r²SCAN predicts that V7Ge [#229] has a Wulff-shape surface energy Σγ_hkl A_hkl/ΣA_hkl of 2.645 J/m^2, an area fraction of the dominant facet family in the Wulff shape of 52 %, a flatness of the equilibrium crystal shape of 1, an elongation of the Wulff shape of 1, a sphericity (Wulff construction) of 0.97 and a formation energy of a 5 nm nanoparticle of 0.095 eV/atom. r²SCAN predicts that BaCu2Ga [#166] has a Wulff-shape surface energy Σγ_hkl A_hkl/ΣA_hkl of 0.82 J/m^2, an area fraction of the dominant facet family in the Wulff shape of 28 %, a flatness of the equilibrium crystal shape of 1.1, an elongation of the Wulff shape of 1, a sphericity (Wulff construction) of 0.95 and a formation energy of a 5 nm nanoparticle of -0.106 eV/atom. r²SCAN predicts that La3GaO6 [#36] has a Wulff-shape surface energy Σγ_hkl A_hkl/ΣA_hkl of 0.97 J/m^2. r2SCAN+rVV10 predicts that TlNiS [#88] has a Wulff-shape surface energy Σγ_hkl A_hkl/ΣA_hkl of 0.431 J/m^2, an area fraction of the dominant facet family in the Wulff shape of 27 %, a flatness of the equilibrium crystal shape of 1.49, an elongation of the Wulff shape of 1, a sphericity (Wulff construction) of 0.92 and a formation energy of a 5 nm nanoparticle of -0.264 eV/atom. r²SCAN gives Sc2O [#164] a Wulff-shape surface energy Σγ_hkl A_hkl/ΣA_hkl of 1.21 J/m^2, an area fraction of the dominant facet family in the Wulff shape of 66 %, a flatness of the equilibrium crystal shape of 1, an elongation of the Wulff shape of 1.13, a sphericity (Wulff construction) of 0.91 and a formation energy of a 5 nm nanoparticle of -1.961 eV/atom. PBEsol predicts that pentacopper silicide [#189] has a Wulff-shape surface energy Σγ_hkl A_hkl/ΣA_hkl of 1.53 J/m^2, an area fraction of the dominant facet family in the Wulff shape of 43 %, a flatness of the equilibrium crystal shape of 1, an elongation of the Wulff shape of 1.1, a sphericity (Wulff construction) of 0.93 and a formation energy of a 5 nm nanoparticle of 0.050 eV/atom. r²SCAN predicts that Ta4GaSi [#97] has a Wulff-shape surface energy Σγ_hkl A_hkl/ΣA_hkl of 2.64 J/m^2, a flatness of the equilibrium crystal shape of 1.13, an elongation of the Wulff shape of 1, a sphericity (Wulff construction) of 0.97 and a formation energy of a 5 nm nanoparticle of -0.117 eV/atom. r²SCAN predicts that L21 Ni2MnGa has a Wulff-shape surface energy Σγ_hkl A_hkl/ΣA_hkl of 1.676 J/m^2, a flatness of the equilibrium crystal shape of 1, an elongation of the Wulff shape of 1, a sphericity (Wulff construction) of 0.92 and a formation energy of a 5 nm nanoparticle of -0.215 eV/atom. r²SCAN gives Zr2TiN [#194] a Wulff-shape surface energy Σγ_hkl A_hkl/ΣA_hkl of 1.76 J/m^2, an area fraction of the dominant facet family in the Wulff shape of 53.1 %, a flatness of the equilibrium crystal shape of 1, an elongation of the Wulff shape of 1.08, a sphericity (Wulff construction) of 0.94 and a formation energy of a 5 nm nanoparticle of -0.681 eV/atom. PBEsol gives Ti2CdC [P63/mmc] a Wulff-shape surface energy Σγ_hkl A_hkl/ΣA_hkl of 1.89 J/m^2, a flatness of the equilibrium crystal shape of 1.14, an elongation of the Wulff shape of 1, a sphericity (Wulff construction) of 0.92 and a formation energy of a 5 nm nanoparticle of -0.377 eV/atom. PBEsol predicts that aluminum diboride [#191] (face: (0 0 1)) has a Wulff-shape surface energy Σγ_hkl A_hkl/ΣA_hkl of 1.72 J/m^2, a flatness of the equilibrium crystal shape of 1.45, an elongation of the Wulff shape of 1, a sphericity (Wulff construction) of 0.92, a formation energy of a 5 nm nanoparticle of 0.049 eV/atom and a contribution of {001} to the surface area of the equilibrium crystal shape (ECS) of 20 %. PBEsol gives C40 tantalum digermanide a Wulff-shape surface energy Σγ_hkl A_hkl/ΣA_hkl of 1.69 J/m^2, an area fraction of the dominant facet family in the Wulff shape of 42 %, a flatness of the equilibrium crystal shape of 1, an elongation of the Wulff shape of 1.12, a sphericity (Wulff construction) of 0.96 and a formation energy of a 5 nm nanoparticle of -0.115 eV/atom. PBEsol predicts that Ra3LaO4 [#12] has a Wulff-shape surface energy Σγ_hkl A_hkl/ΣA_hkl of 0.24 J/m^2, an area fraction of the dominant facet family in the Wulff shape of 42 %, a flatness of the equilibrium crystal shape of 1.319, an elongation of the Wulff shape of 1.11, a sphericity (Wulff construction) of 0.83 and a formation energy of a 5 nm nanoparticle of -2.468 eV/atom. PBEsol predicts that antiperovskite Sc3InN has a Wulff-shape surface energy Σγ_hkl A_hkl/ΣA_hkl of 1.70 J/m^2, an area fraction of the dominant facet family in the Wulff shape of 58 %, a flatness of the equilibrium crystal shape of 1, an elongation of the Wulff shape of 1, a sphericity (Wulff construction) of 0.93 and a formation energy of a 5 nm nanoparticle of -0.999 eV/atom. r²SCAN gives Sc3SbO7 [C2221] a Wulff-shape surface energy Σγ_hkl A_hkl/ΣA_hkl of 1.092 J/m^2, an area fraction of the dominant facet family in the Wulff shape of 57 %, a flatness of the equilibrium crystal shape of 1.12, an elongation of the Wulff shape of 1.16, a sphericity (Wulff construction) of 0.86 and a formation energy of a 5 nm nanoparticle of -2.987 eV/atom. r²SCAN predicts that Y2CuSb4 [P-4m2] (remark: with most of the surface rearranged) has a Wulff-shape surface energy Σγ_hkl A_hkl/ΣA_hkl of 0.77 J/m^2, an area fraction of the dominant facet family in the Wulff shape of 29 %, a flatness of the equilibrium crystal shape of 1.085, an elongation of the Wulff shape of 1, a sphericity (Wulff construction) of 0.96 and a formation energy of a 5 nm nanoparticle of -0.638 eV/atom.